Calculated properties

compound	symmetry	system	functional	remark	net spin moment of the cell [μB]	largest spin moment on one atom [μB]
lithium azide (LiN3)	C2/m	Mg substituting for Li, 1 of 12 replaced	hybrid DFT (HSE06)	doubtful	0.253	0.017
RaSrNiWO6	F-43m	N substituting for O, 1 of 24 replaced	BEEF-vdW	not the ground state; doubtful: the moment doesn't fit the electron count, so bands are partly filled on this k-mesh	7.666	1.628
germanium disulfide (GeS2)	I-42d	vanadium substituting for Ge, 1 of 16 replaced	r2SCAN+rVV10	-	1	0.928
AlSCl	-	neutral antisite Cl on the S sublattice in a sheet, 36-atom simulation cell	DFT (r2SCAN)	doubtful	0.500	0.009
In3AlN4	Pmn21	neutral In vacancy (site 2 of 3), 32-atom cell	DFT (PBEsol)	doubtful: the moment doesn't fit the electron count, so bands are partly filled on this k-mesh	2.879	0.561
stibnite Sb2S3	Pnma	Cr substituting for Sb (3-fold site), 1 in 16	rVV10	-	3	2.730
cotunnite-type SnCl2	Pnma	Au substituting for Sn, 1 in 8	TPSS	-	1	0.424
In4S3Se3	Cm	neutral In vacancy (site 3 of 4), 30-atom cell	r2SCAN+D4	-	1	0.382